Simulation summary

Q: What does r²SCAN give for the (111) iron surface [Fm-3m] (7.9 Å film) (remark: doubtful)?
A: The specific surface energy is 3.03 J m-2.
Measurements on Fe (δ, Im-3m) find a mean surface energy of 2.08 J/m² (at the melting point).